Computed values

An N atom (in C2H6HfN; bonded to 2 C and Hf) of the adsorbed product of the step O-H* + (O)2Hf(NMe2)2* → (O)3Hf(NMe2)* + HNMe2 (earlier: Hf(NMe2)4 binds at O-H and loses NMe2 as HNMe2, then the grafted group loses NMe2 as HNMe2 to another O-H) on hydroxyl-covered monoclinic HfO$_2$(001) with a bridging OH density of 7.6 × 10¹⁴ cm⁻² (coverage 0.95 per nm²) was studied in r2SCAN ΔSCF on r2SCAN+rVV10 geometries (remark: its lab check passed, but had no case like this; the product may have lower forms), where its core-level N 1s binding energy (from the vacuum level of the adsorbate-free surface, calibrated to one measured line) equals 402.35 eV. Within rev-vdW-DF2, the band of the symmetric C-H stretch of CH3 bonded to Si (the higher in wavenumber of 2 such; 2 modes per cell) at the reacting site after the step O-H* + HfCl4 → O-HfCl3* + HCl on (101) face of α-cristobalite SiO$_2$ bearing 2.4 –OSi(CH3)3 and 2.4 –OH groups per square nanometer (1.6 nm² cell) (remark: not checked against measurements; one of several forms of this termination; the product may have lower forms) is found to have an infrared intensity (per cell, field normal to the surface) of 3.2 km/mol. The H interstitial complexed with a C atom occupying an O lattice site (H$_\text{i}$–C$_\text{O}$) in bixbyite diindium trioxide [Ia-3, cubic] (net spin 0 μB at charge +3 and 1 μB at charge +2, in a metastable form at charge +3) was studied in r2SCAN (remark: it has rearranged away from the named sites; one charge is never the lowest (negative U); this method missed its lab check), where its transition level above valence band (+3/+2) equals 0.52 eV and its transition level below conduction band (+3/+2) equals 1.15 eV. a Ga dangling bond (backed by three N) near the interface of HfO2 on GaN(0001) (0.7 Å into the GaN from interface 1, the Ga face, (0001), of GaN against HfO2, total charge 0, reaction: Ga-H + H2O → Ga-OH + H2) was studied in r2SCAN (remark: one path at one site in one model; not checked against measurements), where its forward barrier equals 1.28 eV, its reverse barrier equals 1.27 eV and its reaction energy (final less initial state) equals 0.00 eV. A Zn atom (bonded to 4 O; 2.79 Å from the defect) at interstitial H (charge +1; as a hydroxyl; nearest metals Zn at 2.2 Å, Zn at 2.5 Å, In at 2.7 Å, In at 2.8 Å and Zn at 2.8 Å) in amorphous InZnO_x (In/Zn = 1/3) was studied in r2SCAN (remark: not checked against measurements; a learned potential made the glass; without the cell's charged background, about 0.2 eV higher per unit of positive charge; with the core hole its sign may differ), where its initial-state Zn 1s binding-energy shift (relative to its element's mean in the defect-free film) equals 0.37 eV and its initial-state Zn 1s binding-energy shift (relative to the same atom without the defect) equals -0.02 eV. Within r2SCAN, F_i at the Si-terminated core of the 90° Shockley partial of a basal-plane dislocation in carborundum (SiC) [P6$_3$mc, hexagonal] (4H polytype, Burgers vector 1/3⟨1-100⟩, line along ⟨11-20⟩, glide plane (0001), core structure: glide set, with the double-period reconstruction, one defect per 12.3 Å of line) is found to have a distance from F to its nearest atom (in the bulk, charge -1) of 1.86 Å and a Löwdin charge of F (in the bulk, charge -1) of -0.44 e. tetragonal (P42/nmc) ZrO2 with Ca on 3.12% of the cation sites, compensating vacancies on 1.56% of the O sites and uncompensated vacancies on 3.12% of the O sites (stress-free, one quasi-random Zr31CaO61 cell) was studied in PBEsol (remark: the same calculation in r2SCAN+rVV10 missed its lab check), where its energy relative to the polar Pca21 phase equals 7.8 meV per formula unit. Within BEEF-vdW on rev-vdW-DF2 geometries, an ordered monolayer of the alcohol C4H10O (R-OH → RO* + H*, R = butyl, H* on a surface anion) on bare MgO(100) surface (3.79 molecules per nm², 1 per cell) (remark: not checked against measurements; protons moved, so the layer isn't quite the equation's product) is found to have a reaction energy per molecule (from the uncoated surface and the gas, negative if favourable) of -0.73 eV. Pt on Sc's site in cubic Sc2O3 [Ia-3] (on the 24d site with 6 O neighbours at a mean 2.12 Å) was studied in DD-RSH-CAM (remark: the carriers may be the host's own; a charge may not be stable; a further charge may be stable), where its highest stable charge equals 3 e. Within binary-encounter-Bethe (BEB) theory on Hartree-Fock orbitals with an ωB97M-V threshold, gaseous Se(tBu)2 (name: bis(tert-butyl)selenium) (remark: not checked against measurements) is found to have a total electron-impact ionization cross section at 50 eV of 24.4 Å², a total electron-impact ionization cross section at 70 eV of 25.6 Å², a total electron-impact ionization cross section at 100 eV of 24.7 Å², a total electron-impact ionization cross section at 200 eV of 19.2 Å², a total electron-impact ionization cross section at 500 eV of 11.1 Å² and a total electron-impact ionization cross section at 1000 eV of 6.69 Å². layered hexagonal (held flat) BeO with Mg on 41.7% of the cation sites (stress-free, one quasi-random Be28Mg20O48 cell) was studied in PBEsol (remark: not checked against measurements), where its energy relative to the wurtzite phase equals 159.9 meV per formula unit. the aqueous cleavage of the Si-N bond of Si(NHSiH3)(NH2)2-NHSiH3 (a cluster model of silicon nitride) by two HF (3 further explicit waters, etchant at 1 mol/L, its parts already together, associative path) was studied in ωB97M-V/SMD//B3LYP-D4 (remark: this method missed its lab check), where its electronic energy of the reactant complex relative to the separated reactants equals -74.3 kJ/mol, its electronic energy of the first transition state relative to the separated reactants (Si-F forms and H transfer) equals -67.2 kJ/mol, its electronic energy of the first intermediate relative to the separated reactants (adduct) equals -120.6 kJ/mol, its electronic energy of the second transition state relative to the separated reactants (2 H transfers) equals -116.2 kJ/mol, its electronic energy of the second intermediate relative to the separated reactants (adduct) equals -160.5 kJ/mol and its electronic energy of the third transition state relative to the separated reactants (Si-F forms) equals -123.3 kJ/mol.